Simulation summary

* Hf3Si2 [P4/mbm, #127], Au_Si defect, 1 out of 12: r2SCAN cell parameter a 7.036 angstrom, c lattice constant 3.656 angstrom, average bond length at the dopant site (9 nearest neighbors) 2.799 angstrom, atomic volume change ΔΩ/Ω0 1.168 %
* GaYI4 [C2/m, #12], 2D slab, number of layers: 3: r2SCAN (remark: doubtful: the result may have an error that comes from the set-up or the analysis) CBM effective mass 0.69 m_0
* CoMn [P-3m1, #164], (10-10) surface plane, d_slab = 4.2 Å: PBEsol (remark: doubtful) mean nearest-neighbor separation 2.368 angstrom, film thickness measured between the outermost atomic centers 2.699 angstrom, minimum atomic pair distance r_min 2.361 angstrom
* Ni2Co7Ir [C2/m, #12], (100) surface plane, d_slab = 6.2 Å: HSE06 calculated bandgap 0.00 eV
* ZnNi2PdSc4 [R-3m, #166], (10-10) surface plane, d_slab = 6.5 Å: HSEsol calculated bandgap 0.00 eV
* MnCu2GeSe4 [Pmn21, #31], Vac_Ge[0] defect, periodic cell with 32 atoms: PBEsol+DMFT maximum dynamically screened moment of a d shell in the paramagnetic state 4.714 μB, largest instantaneous d-electron local moment 4.747 μB
* Zn5Pd6Hf [Cmmm, #65], Zn_Pd[0] defect (next to 2 Hf, 4 Pd and 6 Zn), pure-element reservoirs, 36-atom supercell: BEEF-vdW (remark: doubtful: it includes the strain energy of another functional's geometry) defect formation enthalpy ΔHf 1.46 eV
* 1T-TiSe2: HLE17 N(E) within ~0.4 eV of EF 0.370 states/eV per atom
* SnAg8 [I4/mmm, #139]: LDA (remark: doubtful: it includes the strain energy of another functional's geometry) formation energy from the elements 0.02 eV/atom
* GaIn5P6 [P3m1, #156], Vac_In[0] defect (site 3 of 5), periodic cell with 36 atoms: PBEsol (remark: doubtful) total magnetization of the cell 0.149 μB, largest atomic spin magnetic moment 0.049 μB
* La6RhCo2 [P-31m], Y substituting for La, 1 in 18: PBEsol N(E) within ~0.4 eV of EF 0.971 states/eV per atom
* Zn3PBrI2 [Pm, #6], Vac_I[0] defect (3-fold site), periodic cell with 28 atoms: r2SCANh calculated maximum gap around the Fermi energy 1.261 eV, calculated HOMO-LUMO gap 1.261 eV, total magnetization of the cell 1 μB, largest atomic spin magnetic moment 0.091 μB
* Ga4Ru3FeIn4 [Imm2, #44]: r2SCAN net magnetic moment μ 0.12 μB per atom
* AlAuS2 [P2/c, #13], (010) surface plane, d_slab = 10.6 Å: HSE03 ionization energy 5.76 eV
* Zn2IrSr [R-3m, #166], (11-20) surface plane, d_slab = 10.7 Å: OFR2 N(E) within ~0.2 eV of EF 0.554 states/eV per atom
* Sn2CdBeAs4 [I-4, #82], (100) surface plane, d_slab = 8.7 Å: PBEsol ionization energy 4.65 eV
* GeSi11 [R3, #146]: HSE06 calculated maximum gap around the Fermi energy 0.955 eV, calculated HOMO-LUMO gap 0.955 eV
* MnCr5 [C2/m, #12]: MEAM (force field) (remark: without LO-TO splitting) ω_max(Γ) 287 cm⁻¹
* Cu5Si [P-62m, #189], (10-10) surface plane, d_slab = 7.6 Å: HSE12s calculated bandgap 0.00 eV
* OsK2Br6 [C2/m, #12], (110) surface plane, d_slab = 11.7 Å: optPBE-vdW work function φ 5.43 eV
* Pt2MoSiGe2 [Pmc21, #26]: PET-OMAD-S (machine-learned potential) atomic volume 15.3 Å^3/atom
* Al4Pt2Co [R-3m, #166], (10-11) surface plane, d_slab = 10.7 Å: HSE06 (remark: doubtful: it includes the strain energy of another functional's geometry) specific surface energy 1.98 J m-2
* Nb2GaInO8 [P2, #3]: LAK (remark: doubtful: it includes the strain energy of another functional's geometry) formation energy from the elements -2.55 eV/atom
* MoSi3C4 [Fmm2, #42]: r2SCAN+rVV10 net magnetic moment μ 0.25 μB per atom